DFT results

compound & symmetry & method & result \\
\hline
IrSiTa & #216 & HSE & c$_{44}$ 123.8 GPa; Hill-averaged Poisson ratio 0.313; polycrystalline longitudinal sound velocity 5.358 km/s; isotropic aggregate V$_S$ 2.795 km/s; θ$_D$ from the mean sound velocity 361.2 K \\
Ti2Ni2GeSi & R3m & PET-OMat-S (machine-learned potential) & c$_{44}$ 83.82 GPa; Hill-averaged Poisson ratio 0.259; polycrystalline longitudinal sound velocity 6.705 km/s; isotropic aggregate V$_S$ 3.822 km/s; θ$_D$ from the mean sound velocity 515.2 K \\
AgAuSc & #107 & PET-OMat-S (machine-learned potential) & c$_{44}$ 52.25 GPa; Hill-averaged Poisson ratio 0.315 \\
B$_6$Ti$_2$Zr & #166 & GGA-PBEsol & c$_{44}$ 264.7 GPa; Hill-averaged Poisson ratio 0.129; polycrystalline longitudinal sound velocity 10.73 km/s; isotropic aggregate V$_S$ 7.002 km/s; θ$_D$ from the mean sound velocity 1099 K \\
AuCa$_2$NNi & #123 & HSE & c$_{44}$ 35.09 GPa; Hill-averaged Poisson ratio 0.275; polycrystalline longitudinal sound velocity 4.576 km/s; isotropic aggregate V$_S$ 2.549 km/s; θ$_D$ from the mean sound velocity 321.6 K \\
GeNiSr & #129 & MACE-MPA-0 (machine-learned potential) & c$_{44}$ 26.83 GPa; Hill-averaged Poisson ratio 0.260; polycrystalline longitudinal sound velocity 3.645 km/s; isotropic aggregate V$_S$ 2.076 km/s; θ$_D$ from the mean sound velocity 242.9 K \\
H$_6$K$_2$Sn & #164 & PET-OMat-S+D3(BJ) (machine-learned potential) & c$_{44}$ 12.11 GPa; Hill-averaged Poisson ratio 0.228; polycrystalline longitudinal sound velocity 3.775 km/s; isotropic aggregate V$_S$ 2.242 km/s; θ$_D$ from the mean sound velocity 307.5 K \\
BiCu$_2$GaO$_6$ & #146 & SevenNet-0 (machine-learned potential) & c$_{44}$ 27.16 GPa; Hill-averaged Poisson ratio 0.389; polycrystalline longitudinal sound velocity 4.906 km/s; isotropic aggregate V$_S$ 2.095 km/s; θ$_D$ from the mean sound velocity 314.8 K \\
IPbTeTl & #160 & PET-OMAD-S (machine-learned potential) & c$_{44}$ 15.39 GPa; Hill-averaged Poisson ratio 0.337; polycrystalline longitudinal sound velocity 2.321 km/s; isotropic aggregate V$_S$ 1.152 km/s; θ$_D$ from the mean sound velocity 115.5 K \\
Cd2Zn3S4Se & I-4m2 & PET-MAD-S 1.6 (machine-learned potential) & c$_{44}$ 27.62 GPa; Hill-averaged Poisson ratio 0.343; polycrystalline longitudinal sound velocity 4.538 km/s; isotropic aggregate V$_S$ 2.219 km/s; θ$_D$ from the mean sound velocity 263.5 K \\
Ca$_{3}$AsFBr$_{2}$ & P4/mmm & SevenNet-0 (machine-learned potential) & c$_{44}$ 13.77 GPa; Hill-averaged Poisson ratio 0.268; polycrystalline longitudinal sound velocity 4.567 km/s; isotropic aggregate V$_S$ 2.571 km/s; θ$_D$ from the mean sound velocity 281.1 K \\
ordered GeS$_{0.2}$Te$_{0.8}$ & #166 & GGA-PBEsol & c$_{44}$ 68.13 GPa; Hill-averaged Poisson ratio 0.190; polycrystalline longitudinal sound velocity 4.396 km/s; isotropic aggregate V$_S$ 2.719 km/s; θ$_D$ from the mean sound velocity 308.4 K \\